First-principles data

| Crystal | Case | Method | Average nearest-neighbor distance ⟨d<sub>NN</sub>⟩ [angstrom] | Thickness t measured between outermost atomic centres [angstrom] | Separation between a replacement atom and the closest atom in the rest of the thin film [angstrom] |
|---|---|---|---|---|---|
| PtGa | (001) thin film, approx. thickness 8 Å, Co instead of the outermost Pt | GGA-PBE | 2.459 | 5.156 | 2.454 |